Simulation summary

| Crystal | Symmetry | Method | Formation enthalpy [eV atom⁻¹] |
|---|---|---|---|
| tetragonal Al2 Ba1 O6 Zr1 | P4/mmm | SevenNet-0 (machine-learned potential) | -2.87 |
| Sn3S2Se | P-3m1 | DFT (PBE) | -0.49 |